Calculated properties

GeO$_6$Si$_2$ (C222) (at 3 GPa) was studied in r2SCAN+D3(BJ)-ATM, where its volume equals 14.1 Å3/atom.

Within r2SCAN meta-GGA, AgB$_2$C$_2$Li (P-3m1) (remark: without LO-TO splitting) is found to have a highest Γ-point phonon frequency of 1123 cm⁻¹.

HfO$_8$SnZr$_2$ (C222) was studied in DFT (PBEsol), where its formation energy from the elements equals -3.04 eV per atom.

O$_8$RuV$_3$ (Cmmm) ([001] axis strained uniaxially by -1%) was studied in DFT (PBEsol), where its magnetic moment per atom equals 0.06 μ_B/atom.

Within r2SCAN meta-GGA, tungsten ditelluride (WTe$_2$) (Pa-3) is found to have a density of states N(E) averaged over approximately E$_F$ ± 0.4 eV of 1.211 states/eV per atom.

ordered MgS$_{0.5}$Te$_{0.5}$ (P4/mmm) (at 8 GPa) was studied in MACE-MPA-0 (machine-learned potential), where its volume equals 20.1 Å3/atom.

N$_3$Ti$_2$Zr (Immm) (ε$_{biax}$ = -0.5% in the (010) plane) was studied in DFT (PBE), where its volume equals 10.4 Å3/atom.

C$_2$N$_3$Nb$_5$ (R-3m) was studied in rSCAN, where its volume equals 10.9 Å3/atom.

B3Al2Sb5 (C2) was studied in DFT (PBE), where its volume equals 22.6 Å3/atom.

Within DFT-LDA, NbSe$_8$W$_3$ (P-6m2) ((0001)-plane biaxial strain: +3%, cell clamped out of plane) is found to have a density of states N(E) averaged over approximately E$_F$ ± 0.4 eV of 0.229 states/eV per atom.

AsCd$_2$O$_6$Sc (P4/mmm) was studied in PW91 (remark: doubtful), where its density of states N(E) averaged over approximately E$_F$ ± 0.2 eV equals 0.014 states/eV per atom.

Within DFT (PBE), AuCu$_2$Ti (F-43m) is found to have a volume of 14.7 Å3/atom.